We ran r2SCAN meta-GGA on MgAg3Zn3 [P63/m] and found that its CIELAB lightness L* is 85, its colour parameter a* is 10, its b* value is 4 and its chroma C* is 10. When Zn₅Cu₄Y₂ [Immm] is calculated with r2SCAN meta-GGA, the CIELAB lightness L* is 85, the colour parameter a* is -2, the b* value is 14 and the chroma C* is 14. We ran r2SCAN meta-GGA on Pt₄Rh₄Mo [I4/mmm] and found that its CIELAB lightness L* is 90, its colour parameter a* is 0.00, its b* value is 2 and its chroma C* is 2. When SnGaIn₂Ag [P4/nmm] is calculated with r2SCAN meta-GGA, the CIELAB lightness L* is 94, the colour parameter a* is 2, the b* value is 0.00 and the chroma C* is 2. We ran r2SCAN meta-GGA on Cu₁₀MgCa [Pmmm] and found that its CIELAB lightness L* is 85, its colour parameter a* is 3, its b* value is 7 and its chroma C* is 7. We ran r2SCAN meta-GGA on SrRhIn2Al2 [Pmma] and found that its CIELAB lightness L* is 81, its colour parameter a* is -3, its b* value is -2 and its chroma C* is 3. When Ba₇Ge₃N₂ [Cmmm] is calculated with r2SCAN meta-GGA, the CIELAB lightness L* is 71, the colour parameter a* is 0.00, the b* value is -1 and the chroma C* is 1. When Zn₂PtNi₅ [Cmmm] is calculated with r2SCAN meta-GGA, the CIELAB lightness L* is 84, the colour parameter a* is -1, the b* value is 4 and the chroma C* is 5. When Zn₂Cu₁₅Ba₂ [R3̄m] is calculated with r2SCAN meta-GGA, the CIELAB lightness L* is 84, the colour parameter a* is 4, the b* value is 6 and the chroma C* is 7. We ran r2SCAN meta-GGA on Rh₅Ti₄Ca [P4/mmm] and found that its CIELAB lightness L* is 72, its colour parameter a* is 1, its b* value is -7 and its chroma C* is 7. We ran r2SCAN+rVV10 on InCaK₂Sb₂ [Ibam] and found that its CIELAB lightness L* is 63, its colour parameter a* is 5, its b* value is -4 and its chroma C* is 6. We ran r2SCAN meta-GGA on SnAu₁₀Ba [Pmmm] and found that its CIELAB lightness L* is 80, its colour parameter a* is 3, its b* value is 7 and its chroma C* is 7. We ran r2SCAN meta-GGA on InNi₄Sb₁₂ [Im3̄] and found that its CIELAB lightness L* is 82, its colour parameter a* is -1, its b* value is 0.00 and its chroma C* is 1. We ran r2SCAN meta-GGA on LaGaAl [C2/m] and found that its CIELAB lightness L* is 80, its colour parameter a* is 0.00, its b* value is 1 and its chroma C* is 1. We ran r2SCAN meta-GGA on Sn₃PdLa₃Ge₂ [P6̄2m] and found that its CIELAB lightness L* is 78, its colour parameter a* is 3, its b* value is 1 and its chroma C* is 3. We ran r2SCAN meta-GGA on Y6Au5 [Immm] and found that its CIELAB lightness L* is 77, its colour parameter a* is -2, its b* value is 22 and its chroma C* is 23.